First-principles data

Tl (space group P63/mmc), +1% biaxial strain in the (0001) plane, other dimensions held
functional: PBE
remark: doubtful: the k-mesh, or the interpolation on it, may be too coarse; without LO-TO splitting
highest zone-center phonon: 78 cm-1

AgSc (space group Pm-3m), lattice parameters set to LaAg values
functional: PET-OMat-S (machine-learned potential)
remark: without LO-TO splitting
highest zone-center phonon: 44 cm-1

WP (space group P-6m2)
functional: r2SCAN
remark: without LO-TO splitting
highest zone-center phonon: 404 cm-1

Si2CGe (space group I-42d)
functional: LDA
remark: without LO-TO splitting
highest zone-center phonon: 713 cm-1